Calculated properties

Calculations on the Sb-N pair (SbSn–NO) in rutile stannic oxide in P42/mnm, no. 136 (charge +1, spin 1/2, about Cs symmetry, nucleus: O with 1 Sb at 2.01 Å and 2 Sn at 2.09 to 2.13 Å, 2.62 Å from the atom with the most spin) with hybrid DFT (HSE06) yield an oxygen-17 hyperfine interaction tensor eigenvalue closest to zero of 2.55 MHz, an intermediate-magnitude principal value of the ¹⁷O hyperfine tensor of 6.28 MHz, a largest-magnitude principal value of the ¹⁷O hyperfine tensor of 7.17 MHz and a core contribution to the ¹⁷O Fermi contact term of 0.02 MHz.
With r2SCAN+rVV10, we obtain for a bilayer of PtSSe (Se-Pt-S from the bottom) on SnS2 midway between AbC AbC and AbC BcA stacking (sites lettered from the bottom, anions in capitals, strained to a common lattice) (remark: not checked against measurements) a relative energy with respect to AbC AbC stacking of 12.87 meV per unit cell, a perpendicular distance between facing atomic planes of neighbouring layers of 3.222 angstrom and an electrostatic potential jump from the vacuum below to the vacuum above of -770.8 mV.
Calculations on the system of one Ne atom and an unsupported graphene layer with one vacant C site with r2SCAN+rVV10 (remark: r2SCAN+rVV10 missed its lab check on the few such cases measured; a lower path may be missing) yield a transition-state energy ETS for crossing the membrane, relative to the free gas of 6.70 eV and a penetration barrier relative to the physisorption minimum of 6.76 eV.
With r2SCAN on HSE06 geometries, we obtain for Ru at the Zr position (RuZr) in monoclinic zirconium oxide (charge +2, spin 1, about C1 symmetry, nucleus: O with 1 Ru at 1.90 Å and 2 Zr at 2.21 to 2.22 Å, 1.9 Å from the atom with the most spin) (remark: the ground state is unsure) a ¹⁷O quadrupole coupling constant of -6.29 MHz and a Voronoi spin population of the atom of 0.221 electrons.
Calculations on CH2CHCHCH2 adsorbed on the Si-terminated (10-11) surface of hexagonal MoSi2 with detailed balance with unit sticking on optB88-vdW//rev-vdW-DF2 (remark: the same calculation in rev-vdW-DF2 missed its lab check on binding energies) yield a lg(k_des/s⁻¹) at T = 200 °C of 2.6, a lg(k_des/s⁻¹) at T = 300 °C of 5.3 and a lg(k_des/s⁻¹) at T = 400 °C of 7.2.
Calculations on C2H5OH on the adsorbate-free GaP(110) surface (molecular adsorption, coverage 0.80 nm⁻²) with r2SCAN+rVV10 (remark: this method missed its lab check) yield an adsorbate binding energy Eb (more negative = stronger binding) of -1.21 eV.
Calculations on F on O's site next to Y on Ge's site in alpha-quartz GeO2 in P3121 (charge -1, spin 1/2, about C1 symmetry, nucleus: O with 2 Ge at 1.74 to 1.79 Å, 1.79 Å from the atom with the most spin) with r2SCAN on HSE06 geometries (remark: this charge is never the stable one; in a test radical the isotropic part was over 25% off the all-electron value) yield an isotropic hyperfine parameter a for ¹⁷O of -98.3 MHz and an anisotropic ¹⁷O hyperfine coupling constant b (A∥ = a + 2b) of -24.9 MHz.
Calculations on antisite disorder in RuAl in Pm-3m (long-range order parameter 0.00, where 1 is ordered and 0 random, begun with parallel moments) with r2SCAN on PBEsol geometries (remark: a cell changed shape, which a film might not allow; it may no longer have this structure; this functional tends to overestimate metals' moments; relaxed without spin) yield an electronic density of states at the Fermi energy, N(EF) of 0.61 states/(eV atom) and an energy per atom relative to the perfect crystal of 0.360 eV/atom.
With DFT (r2SCAN), we obtain for polar orthorhombic (Pca21) HfO2 with Y on 6.25% of the cation sites and Mo on 3.12% of the cation sites (0 GPa, Hf29Y2MoO64 quasirandom supercell, single configuration) (remark: not checked against measurements) a BH of 203 GPa and a shear modulus G (VRH) of 110 GPa.
Calculations on a single Br atom inserted into amorphous W2N (in one cell, at the highest saddle of the easiest endless path, with nearby atoms W 2.37, W 2.38, W 2.43, N 2.46, N 2.50, W 2.92, W 3.00 Å away, without zero-point energy) with RPBE on rescaled r2SCAN geometries (remark: not checked against measurements; the glass itself settled at a saddle, which makes this unsure; an unconverged hop may be higher; for H in metallic glasses such barriers are mostly above the measured ones; a learned potential made the glass) yield an Ea,perm (per atom, vs. Br2 gas) of 5.64 eV.
Calculations on InSb (F-43m) with Sn on 3.12% of the Sb sites (4.5×10²⁰ cm⁻³) (periodic array of neutral dopants, at the undoped r2SCAN+rVV10 lattice, no spin-orbit coupling) with TASK on r2SCAN geometries (remark: not checked against measurements) yield a calculated intrinsic band gap of the host material of 0.403 eV.
With HSE06 on r2SCAN geometries, we obtain for an O atom (bonded to 1 In and 3 Zn at 1.95 to 2.13 Å) in amorphous In-Zn-O with In:Zn = 1:3 (quenched, defect-free, sample ID 6) (remark: such values missed their lab check; a learned potential made the glass) a ¹⁷O quadrupolar coupling constant C_Q of -1.98 MHz.
Calculations on perovskite BaTiO3 with 2 Nd for Ba and 2 Al for Ti in 8 formula units (one quasi-random cell, stress-free, space group Cm, pseudocubic axes a ≤ b ≤ c, single domain at 0 K and fixed strain) with r2SCAN+rVV10 with PBEsol's Born charges and ε∞ (remark: this method missed its lab check; the cell is polar, so this may be a frozen ferroelectric's response) yield a smallest eigenvalue of the static dielectric tensor of 53.2, a middle eigenvalue of ε_static of 76.9 and a largest principal static dielectric constant of 240.
Calculations on gaseous Hf(C9H20N3)2Cl2 (C9H20N3 has SMILES CCN=C([N-]C(C)(C)C)N(C)C) (from the crystal with space group P21/c, 4 formula units per primitive cell, hypothetical packing copied from the Zr analogue, an ordered model of a disordered crystal) with rev-vdW-DF2 yield a dipole moment magnitude of 7.37 D, an average Hf–Cl bond length of 2.410 angstrom and an average Hf–N bond length of 2.208 angstrom.
Calculations on fluorite CoSi2 Σ9 (221)[1-10] symmetric tilt grain boundary with Cu replacing Co (number of solute atoms per unit GB area = 0.79 nm⁻²) with DFT (r2SCAN) yield a minimum Cu–Si separation of 2.22 angstrom, a minimum Cu–Co separation of 2.72 angstrom, a Q_Bader of solute Cu of -0.82 e and a normal expansion relative to the clean grain boundary of 0.01 angstrom.
With HSE06 on r2SCAN geometries, we obtain for an O atom (bonded to 2 In and 2 Ga; 3.75 Å from the defect) at an O vacancy (charge +2; the missing O was bonded to 1 In and 3 Ga; nearest metals In at 2.0 Å, Ga at 2.3 Å, Ga at 2.3 Å, Ga at 2.6 Å and Ga at 3.4 Å) in amorphous 1:2:1 indium-gallium-zinc oxide (remark: such values missed their lab check; a learned potential made the glass; includes a lasting rearrangement of the glass) a ¹⁷O quadrupolar coupling constant C_Q of 2.42 MHz.